{"formula": "amorphous B43N30H27 at 2.656 g/cm³", "xc": "r²SCAN", "remark": "a learned potential made the glass", "static dielectric constant": 9.30}
{"formula": "amorphous Al32In27Zn26Sn15 oxide", "xc": "r²SCAN", "remark": "a learned potential made the glass", "static dielectric constant": 13.2}